DFT results

Compound, Symmetry, Case, Theory, Remark, Surface energy [J/m2]
Mn2LaSiN, Cmcm, "(100) surface, film thickness 5.7 Å", HSE06, not the ground state; doubtful: it includes the strain energy of another functional's geometry, 1.6